Calculated properties

Q: What does r2SCAN give for a neutral V vacancy in V2Al in I4/mmm (27-atom cell, Al-rich)?
A: The formation energy is 2.0 eV.

Q: What does AFQMC give for BiInS2 in No. 8?
A: The cohesive energy of the solid is 3.203 eV atom⁻¹.

Q: What does r2SCAN give for Hf3O8Zr in No. 111 (remark: doubtful: the cell and its end members may not have kept one structure)?
A: The mixing enthalpy with respect to P4/nbm ZrO2 and P4/nbm HfO2 is 1.047 meV atom⁻¹.

Task: estimate the r²SCAN+D3(BJ)-ATM result for Sn substituting for V in scheelite-type LuVO4 in I41/a (1 in 4).
Answer: total spin moment per cell 1 μ_B and maximum local spin moment 0.145 μ_B

Task: estimate the PBEsol+D3(BJ) result for a (10-10)-oriented surface of Al2O7Rb2Sb2 in No. 164 (d_slab = 14.8 Å).
Answer: valence band maximum below the vacuum level 3.8 eV

Q: What does r2SCAN give for a (100)-oriented surface of Co3Si in No. 63 (d_slab = 9.3 Å)?
A: The net magnetization is 1.0 Bohr magnetons per atom.

Task: estimate the r²SCAN+SOC result for AgLaZn2 in No. 225.
Answer: DOS near E_F (about ±0.2 eV) 0.381 states/eV per atom and mean Fermi velocity ⟨v_F⟩ 4.769 10⁵ m/s

Task: estimate the PBEsol result for a (001)-oriented surface of AgBa4Ge in No. 15 (d_slab = 9.2 Å).
Answer: electron work function 2.4 eV

Q: What does HSE06+D3(BJ) give for Hf3S6Se2Zr in No. 6?
A: The calculated maximum bandgap in the neighbourhood of the Fermi energy is 1.487 eV and the calculated occupied-unoccupied gap is 1.487 eV.

Q: What does r2SCAN give for a (11-20)-oriented surface of Au3Pt in No. 166 (d_slab = 5.7 Å)?
A: The average nearest-neighbor distance ⟨d_NN⟩ is 2.718 angstrom, the slab thickness between the outermost nuclei is 4.111 angstrom and the closest atom–atom distance is 2.671 angstrom.

Task: estimate the r²SCAN+SOC result for a (10-10)-oriented surface of Cu2SnZr in No. 194 (d_slab = 7.4 Å).
Answer: DOS near E_F (about ±0.2 eV) 0.456 states/eV per atom

Q: What does PBEsol give for Mg3Se2Te in Cc?
A: The softest optical mode frequency at q = 0 (negative if unstable) is 44.11 cm^-1.

Task: estimate the HSE06 result for C4MoTi3 in No. 166.
Answer: DOS near E_F (about ±0.2 eV) 0.188 states/eV per atom

Q: What does r2SCAN give for NbAlCo2 in I-4m2?
A: The DOS near E_F (about ±0.4 eV) is 0.726 states/eV per atom and the mixing enthalpy with respect to I4/mmm NbAl3 and I4/mmm NbCo3 is 40.18 meV atom⁻¹.

Task: estimate the MACE-MPA-0 (machine-learned potential) result for Bi2Ga in No. 139.
Answer: elastic modulus C44 13.20 GPa and Poisson's ratio from the Hill-averaged bulk and shear moduli 0.450

Q: What does HSE06 give for a (110)-oriented surface of NiRuSb2Ti2 in No. 122 (d_slab = 8.5 Å)?
A: The calculated VBM–CBM gap is 0.7 eV.

Task: estimate the AM05 result for Ag4BaMg2 in No. 139.
Answer: DOS near E_F (about ±0.4 eV) 0.387 states/eV per atom

Q: What does r2SCAN give for Rh4Sc5Zr in No. 123?
A: The lattice parameter a is 3.215 angstrom, the lattice parameter c is 17.39 angstrom, the volumetric mass density is 6.725 g/cm3, the average nearest-neighbor distance ⟨d_NN⟩ is 2.823 angstrom and the closest atom–atom distance is 2.774 angstrom.

Q: What does LDA give for a (100)-oriented surface of CoNi2Pt3 in No. 12 (d_slab = 19.4 Å)?
A: The electron work function is 5.4 eV.

Q: What does HSE06 give for Y substituting for Ta in Ta in Im-3m (1.85% Y)?
A: The DOS near E_F (about ±0.4 eV) is 1.087 states/eV per atom.

Task: estimate the SOGGA result for substitutional Sb on the Si site (Sb_Si) in CsCl-type RuSi in No. 221 (1/16 substitution) (remark: doubtful: the average over energy may be far from the value at the Fermi level itself, and can even change the other way).
Answer: DOS near E_F (about ±0.4 eV) 0.245 states/eV per atom

Q: What does r2SCAN give for AlBi2Se4 in Pbam?
A: The volume per atom is 27 A^3/atom.

Q: What does r²SCAN-L give for a neutral Sn-on-Hf antisite in SnHf2MoS8 in C2/m (24-atom cell, from the pure elements) (remark: doubtful: it includes the strain energy of another functional's geometry)?
A: The formation energy is 3.9 eV.

Task: estimate the HSE06 result for a (001)-oriented surface of Ag2S in No. 19 (d_slab = 3.5 Å).
Answer: electron affinity 3.7 eV
As measured, Ag2S (P21/c) has an electron affinity of 3.66 eV.

Q: What does HSE06 give for a neutral O interstitial in HfTa3C4 in Cmmm (32-atom cell)?
A: The DOS near E_F (about ±0.4 eV) is 0.222 states/eV per atom.

Q: What does HSE06 give for Nb substituting for Ti in B19 TiPd in Pmma (1 in 16) (remark: doubtful: the cells may differ in a second way, such as a distortion that only some of them made, so their differences needn't come from the stated change)?
A: The DOS near E_F (about ±0.4 eV) is 0.647 states/eV per atom.

Task: estimate the BEEF-vdW result for a (100)-oriented surface of CuIr8 in No. 139 (d_slab = 8.1 Å).
Answer: electron work function 5.2 eV

Q: What does TASK give for a (100)-oriented surface of BaPSc in No. 129 (d_slab = 10.5 Å)?
A: The DOS near E_F (about ±0.2 eV) is 0.896 states/eV per atom.

Q: What does LDA give for a neutral Cs monovacancy (V_Cs) in Cs2I6LiY in No. 225 (cell size N_atoms = 40) (remark: doubtful)?
A: The total spin moment per cell is 0.001 μ_B and the maximum local spin moment is 0.000 μ_B.

Q: What does LDA give for a (110)-oriented surface of Au4RhY5 in No. 123 (d_slab = 9.9 Å) (remark: doubtful: it includes the strain energy of another functional's geometry)?
A: The surface energy σ is 1.4 J m⁻².

Q: What does HSE06 give for substitutional Cr on the Ir site (Cr_Ir) in Ir2O7Sc2 in No. 227 (1/8 substitution) (remark: doubtful: the cells may be in different spin or electronic states, so their differences needn't come from the stated change)?
A: The substitutional energy is -6.1 eV.

Q: What does LDA (VWN) give for D03 Fe3Ga (remark: doubtful: the average over energy may be far from the value at the Fermi level itself, and can even change the other way)?
A: The DOS near E_F (about ±0.4 eV) is 1.077 states/eV per atom and the spin polarization near E_F is -16.51 %.